Computed values

* tellurium trioxide (R-3c), tungsten dopant on a tellurium site (WTe), 1 in every 8 substituted: DFT (PBEsol) (remark: doubtful: two programs disagree under PBEsol) substitution energy -4.75 eV